DFT results

PBEsol predicts that the (0 1 0) facet of Ca2Pd2Ge (space group C2/c) (11.2 Å thick) has a surface formation energy of 1.1 J m-2.

LDA gives the (110) surface of MgPd2Zn (space group P4/mmm) (4.2 Å film) (remark: doubtful: it includes the strain energy of another functional's geometry) a surface formation energy of 1.7 J m-2.

PET-OMat-S (machine-learned potential) predicts that the (10-11) facet of sodium manganese trichloride (space group R-3) (5.4 Å thick) has a surface formation energy of 0.2 J m-2.

BEEF-vdW predicts that the (0 1 0) facet of Sc2InN3 (space group Pmmn) (9.1 Å thick) (remark: doubtful: it includes the strain energy of another functional's geometry) has a surface formation energy of 1.0 J m-2.

HSE12s predicts that the (100) surface of CoNiInSb (space group P21) (4.9 Å film) (remark: doubtful: it includes the strain energy of another functional's geometry) has a surface formation energy of -0.9 J m-2.

PBEsol predicts that the (11-20) facet of Mg2Pd4AuBi (space group R-3m) (4.5 Å thick) has a surface formation energy of 1.0 J m-2.

AM05 predicts that the (1 0 0) facet of La2Ag2O5 (space group C2/m) (12.3 Å thick) has a surface formation energy of 0.6 J m-2.

HSE06 gives the (110) surface of Ba2Cd (space group I4/mmm) (11.9 Å film) (remark: doubtful: it includes the strain energy of another functional's geometry) a surface formation energy of 0.4 J m-2.

LDA gives the (1 0 0) facet of In4GaP4Sb (space group Imm2) (8.4 Å thick) (remark: doubtful: it includes the strain energy of another functional's geometry) a surface formation energy of 0.7 J m-2.

PBEsol gives the (1 0 0) facet of α-LiNbWO6 (4.7 Å thick) a surface formation energy of 0.8 J m-2.

MACE-MPA-0 (machine-learned potential) predicts that the (11-20) surface of SrPtAs (space group P-6m2) (4.3 Å film) (remark: doubtful) has a surface formation energy of 0.7 J m-2.

r2SCAN+SOC predicts that the (010) surface of IrCuB (space group Fdd2) (9.9 Å film) (remark: doubtful: it includes the strain energy of another functional's geometry) has a surface formation energy of 2.0 J m-2.

PBEsol gives the (1 1 0) facet of Y4HfRh5 (space group P4/mmm) (4.7 Å thick) a surface formation energy of 1.3 J m-2.

PBEsol gives the (10-10) facet of ScZr2Zn6 (space group P6/mmm) (6.4 Å thick) a surface formation energy of 1.8 J m-2.

HSE12 predicts that the (1 0 0) facet of LiBaGaP2 (space group C2/m) (16.2 Å thick) (remark: doubtful: it includes the strain energy of another functional's geometry) has a surface formation energy of 0.9 J m-2.

PET-OMat-S (machine-learned potential) predicts that the (11-20) facet of Pt2NiAgAl6 (space group P3m1) (4.2 Å thick) has a surface formation energy of 1.2 J m-2.

LDA predicts that the (110) surface of Ge2STe (space group P21/m) (9.9 Å film) (remark: doubtful: it includes the strain energy of another functional's geometry) has a surface formation energy of 0.5 J m-2.

vdW-DF2 predicts that the (11-20) surface of MgCuP (space group P63mc) (5.9 Å film) (remark: doubtful: it includes the strain energy of another functional's geometry) has a surface formation energy of 0.3 J m-2.

vdW-DF2 predicts that the (1 0 0) facet of Np2Ni2In (space group P4/mbm) (7.0 Å thick) (remark: not the ground state; doubtful: it includes the strain energy of another functional's geometry) has a surface formation energy of 1.0 J m-2.

PBEsol predicts that the (1 0 0) facet of LaNbMnGe2 (space group I-4m2) (8.1 Å thick) has a surface formation energy of 1.8 J m-2.

TM gives the (11-20) surface of V2GaC (space group R3m) (5.8 Å film) (remark: doubtful: it includes the strain energy of another functional's geometry) a surface formation energy of 3.1 J m-2.

HSE06 predicts that the (101) surface of Mn2FeB2 (space group P4/mbm) (7.7 Å film) (remark: doubtful: it includes the strain energy of another functional's geometry) has a surface formation energy of 2.8 J m-2.

r2SCAN predicts that the (0 0 1) facet of ScBN2 (space group C2/m) (9.8 Å thick) has a surface formation energy of 0.5 J m-2.

HISS gives the (11-20) facet of double hexagonal close-packed iron(I) hydride (6.5 Å thick) (remark: doubtful: it includes the strain energy of another functional's geometry) a surface formation energy of 1.1 J m-2.